Crystal & Case & Functional & Remark & Result \\
\hline
Si & O–Pt defect pair (O$_{i}$–Pt$_{Si}$), charge -1, Cs symmetry, local vibrational mode: the highest of 2, an asymmetric Si-O-Si stretch & RPBE at r²SCAN's lattice & - & harmonic mode frequency ω (64-site supercell, Brillouin zone sampled at one point) 1059 cm^-1 \\
low-cristobalite SiO$_{2}$(101) (single-silanol coverage: 4.9 nm⁻²) & gain peak (mostly the O-H stretch of OH bonded to Mo) in the infrared difference spectrum (after less before, reacting groups only, field normal to the surface, 20 cm-1 line width) of the step O-MoCl4* + H2O + H2O → O-MoCl3(OH)* + HCl + H2O (earlier: MoCl5 binds at O-H and loses Cl as HCl), simulation cell of 1.6 nm² & r²SCAN+rVV10 & such values missed their lab check in r2SCAN+rVV10; the product may have lower forms & ω$_{harm}$ 3677 cm^-1 \\